Calculated properties

compound, system, theory, remark, result
Ruddlesden-Popper form of Ca4Zr3O10, "(001) film at +2% biaxial strain, space group Pc", r²SCAN+rVV10, not checked against measurements; the Ruddlesden-Popper cell can't hold tilts that may lower it, share of O in the valence band edge 0.94; share of Zr in the conduction band edge 0.86; share of Ca in the conduction band edge 0.08; share of O in the conduction band edge 0.06
NaCl-type MgO–ZnO superlattice with (111) orientation, "1 and 1 cation planes in turn, stress-free, space group R-3m", r²SCAN+rVV10, not checked against measurements, share of O in the valence band edge 0.79; share of Zn in the valence band edge 0.20; share of O in the conduction band edge 0.44; share of Zn in the conduction band edge 0.41; share of Mg in the conduction band edge 0.14
anatase TiO2/SiO2 (001) superlattice, "2 and 1 cation planes in turn, stress-free, space group C2/c", r²SCAN+rVV10, not checked against measurements, share of O in the valence band edge 0.89; share of Ti in the valence band edge 0.11; share of Ti in the conduction band edge 0.98
rutile TiO2 with 1 Sr for Ti and 1 O vacancy in 12 formula units, "lowest arrangement found, stress-free, space group P1", r²SCAN+rVV10, not checked against measurements; the rutile cell is probably only metastable; the rutile cell is partly reconstructed; the rutile cell can't hold a distortion that may lower it, share of O in the valence band edge 0.97; share of Ti in the conduction band edge 0.94; share of O in the conduction band edge 0.05
anatase TiO2 co-doped with 1 Er on Ti and 1 F on O sites per 16 formula units, "lowest arrangement found, stress-free, space group Pm", r²SCAN+rVV10, not checked against measurements; 4f levels left out, share of O in the valence band edge 0.95; share of Ti in the conduction band edge 0.97
rock-salt MgO with 2 Y for Mg and 1 Mg vacancy in 16 formula units, "lowest arrangement found, stress-free, space group C2", r²SCAN+rVV10, not checked against measurements, share of O in the valence band edge 0.95; share of O in the conduction band edge 0.44; share of Mg in the conduction band edge 0.40; share of Y in the conduction band edge 0.16